* aqueous GeF3-OSiH3 + H3PO4 reaction (Ge–O cleavage, SiGe oxide cluster model), associative pathway, 3 additional explicit waters, etchant concentration 1 mol/L: ωB97M-V/SMD//B3LYP-D4 (remark: this method missed its lab check) electronic energy of INT1 (adduct) relative to the isolated reactants -104.5 kJ/mol, ΔE‡_elec (separated reactants → TS2, Ge–O bond formation) -85.1 kJ/mol, electronic energy of the addition intermediate Int2 relative to the separated-reactant asymptote -129.9 kJ/mol, ΔE(TS3, H transfer) relative to isolated reactants -111.4 kJ/mol, electronic energy ΔE of the third reaction intermediate (adduct) measured from the separated reactants -119.1 kJ/mol, electronic energy ΔE of transition state 4 (H transfer) with respect to the free reactants -105.1 kJ/mol